WTe2, isolated sheet / GGA-PBEsol / WF: 4.4 eV
PbSnGeTe4, isolated sheet / GGA-PBE (remark: doubtful) / WF: 5.1 eV
MoS2, sheet / HSE (remark: doubtful) / WF: 6.0 eV
Sn2W2S4Te3Se, isolated sheet / GGA-PBEsol (remark: doubtful) / WF: 5.3 eV